formula  case  method  remark  TS energy relative to separated reactants [eV]  activation energy Ea referenced to the adsorbed state [eV]  energy of the adsorbed products relative to the separated reactants [eV]  ΔE, separated reactants → separated products [eV]
amorphous SiO2 with 4.1 OH/nm²  reaction O-H* + MoF6 → O-MoF5* + HF at a full inhibitor layer of acetic acid (bound by AcOH + OH* → C2H3O2* + H2O; 3.4 per nm²), slab cell with a surface area of 1.45 nm²  rev-vdW-DF2//r²SCAN+rVV10  not checked against measurements; one patch of a glass that a learned potential made; the slab has a lower form  1.83  2.07  1.38  1.11